First-principles data

formula, space group, system, theory, remark, ²⁹Si a_iso [MHz], A_dip(²⁹Si) (A∥ = A_iso + 2A_dip) [MHz]
Si, -, "Au(Si)-In(Si), charge -1, spin 1/2, about Cs symmetry, nucleus: Si with 4 Si at 2.35 to 2.37 Å, 2.36 Å from the atom with the most spin, mean of 2 alike", PBEsol on HSE06 geometries, the isotropic part lacks core polarization, -10.8, -3.14
4H-SiC, P6_3mc, "O(C)-Si(C), 4H polytype, charge +1, spin 1/2, on the hexagonal site of C and the quasi-cubic site of C, about Cs symmetry, nucleus: Si with 4 Si at 2.15 to 2.20 Å, part of the defect, 3.12 Å from the atom with the most spin", DD-PBE0 on HSE06 geometries, this charge is never the stable one; the isotropic part lacks core polarization, 3.66, -0.55